Simulation summary

aqueous cleavage of the Si-O bond of SiF-O at a bridgehead of the cage Si(OSiH2O)3SiH (a cluster model of SiO2) by H3PO4, 1 M etchant, 3 more waters treated explicitly, associative channel by ωB97M-V/SMD//B3LYP-D4 (remark: this method missed its lab check) -> Gibbs free energy of activation ΔG‡ at 25 °C for the greatest climb from the reactants or any previously reached minimum 61.3 kJ/mol, log10 k (Eyring, per bond, k in s⁻¹, 25 °C, 1 M etchant) 2.1, log10 of the dilute-limit bimolecular TST rate constant per bond in M⁻¹ s⁻¹ at 25 °C 2.1
monoclinic HfO2 in P21/c, Al on Hf's site next to interstitial Cu, in its lowest form at each charge by DFT-HSE06 (remark: not checked against measurements) -> trace of the relaxation volume tensor for q = +2, EF at the VBM 1.3 Å^3, Ω_rel for q = +2 with EF at the conduction-band minimum 1.4 Å^3, change in formation energy per unit tensile biaxial strain in the (001) plane for charge state +2 with the Fermi level at the valence band maximum 49 meV/%, strain derivative of the defect formation energy under uniaxial tension along [100], charge state +2, Fermi level at the VBM 14 meV/%
bare Ag(111), band of the antisymmetric N-C stretch of CH3 bonded to N (mixed with the rock of CH3 bonded to N; one mode per cell) at the reacting site after the step SiMe3(NMe2) → SiMe3* + NMe2*, 1.2 nm² cell by rev-vdW-DF2 (remark: such values missed their lab check in r2SCAN+rVV10; the product may have lower forms) -> band position (harmonic approximation) 1120 1/cm
cubic Mo3Si in Pm-3n, Cu_i diffusion by PBEsol on r2SCAN geometries (remark: not checked against measurements) -> 3D migration barrier 0.27 eV, dissolution energy of Cu at the rate-limiting saddle point (reference: bulk copper) 6.26 eV
5-atom niobium cluster supported on β-Si3N4(10-10) bearing 4.5 NH2 and 4.5 NH per square nanometre, most stable flat-lying geometry by r2SCAN+rVV10 (remark: the flat form isn't level) -> shortest Nb-Nb distance in the cluster 2.20 Å, distance to the nearest surface H atom 1.96 Å, Bader charge transfer from the cluster to the support (positive when the cluster loses electrons) 0.54 e, sum of the Hirshfeld spin moments of the cluster atoms 1.1 Bohr magnetons, adhesion energy relative to the free cluster frozen in its supported geometry (positive = bound) 3.90 eV
a single Co adatom on Ru(0001) with Bi in a quarter of its top layer by transition-state theory on r2SCAN+rVV10 with PBEsol's prefactor (remark: not checked against measurements; the adatom is metastable, as it's lower once it enters or rearranges the surface; the slab's magnetism may be an artefact; the clean slab's structure differs between functionals; the added element's arrangement is assumed) -> rate constant k_hop(25 °C) per path, easiest direction 0.13 s⁻¹, rate constant k_hop(100 °C) per path, easiest direction 71 s⁻¹, rate constant k_hop(250 °C) per path, easiest direction 93000 s⁻¹, rate constant k_hop(400 °C) per path, easiest direction 5e+06 s⁻¹
amorphous indium zinc oxide with an atomic In:Zn ratio of 1:2, Zn atom (bonded to 4 O at 1.90 to 2.03 Å), pristine structure from quench run 6 by DFT-r2SCAN (remark: such values missed their lab check; a learned potential made the glass) -> ⁶⁷Zn quadrupolar coupling constant C_Q 19.9 MHz, electric-field-gradient (EFG) asymmetry η 0.36
tetragonal Al3Ti in I4/mmm, unsupported 2.88-nm-thick nanosheet with (101) faces, made, D022, 33 layers thick, both faces Al-terminated, termination plane 0.87 Å over the next Al layer, T = 300 K, conduction along [1-1-1] by RPBE on rescaled r2SCAN geometries (remark: not checked against measurements) -> width-normalised Sharvin conductance GSh/W 15.3 G₀/nm, ballistic Landauer conductance per cross-sectional area G/A 0.406 ×10¹⁵ S/m², specific ballistic conductance (G/A) divided by its bulk value 0.808, (σ/τ)/(σ/τ)_bulk at equal constant τ 0.661
amorphous In-Ga oxide (In:Ga = 1:2), In atom (bonded to 6 O at 2.11 to 2.28 Å), defect-free, quenched sample 6 by DFT-r2SCAN (remark: such values missed their lab check, which had only other elements; a learned potential made the glass) -> C_Q(¹¹⁵In) 183 MHz, electric-field-gradient (EFG) asymmetry η 0.13
amorphous phase of In-Ga-Zn-O with 1:2:1 cation stoichiometry, O atom (bonded to 2 Ga and 1 Zn; 3.62 Å from the defect) at an O vacancy holding one H (charge -1; as H on metal; the missing O was bonded to 1 In, 1 Ga and 1 Zn; nearest metals Ga at 1.6 Å, Zn at 1.7 Å, In at 2.5 Å, Zn at 3.2 Å and Ga at 3.2 Å) by HSE06 on r2SCAN geometries (remark: such values missed their lab check; a learned potential made the glass; metals trap two of the electrons, and in HSE06 such forms are almost never as stable as charge +1) -> ¹⁷O quadrupolar coupling constant C_Q 5.78 MHz
amorphous In-Ga-Zn oxide (In:Ga:Zn = 5:1:6), O atom (bonded to 2 In and 1 Zn; 2.62 Å from the defect) at interstitial H (charge -1; as H on metal; nearest metals Zn at 1.7 Å, In at 1.9 Å, Zn at 2.2 Å, Zn at 3.3 Å and In at 3.5 Å) by DFT-r2SCAN (remark: such values missed their lab check; a learned potential made the glass; usually not the lowest form at this charge) -> ¹⁷O quadrupolar coupling constant C_Q 4.25 MHz, electric-field-gradient (EFG) asymmetry η 0.75
monoclinic ZrO2 in P21/c, C on O's site next to Ti on Zr's site, in its lowest form at each charge by DFT-r2SCAN (remark: not checked against measurements) -> trace of the relaxation volume tensor for q = +2, EF at the VBM -3.6 Å^3, Ω_rel for q = +2 with EF at the conduction-band minimum -3.4 Å^3, change in formation energy per unit tensile biaxial strain in the (001) plane for charge state +2 with the Fermi level at the valence band maximum 72 meV/%, strain derivative of the defect formation energy under uniaxial tension along [100], charge state +2, Fermi level at the VBM 12 meV/%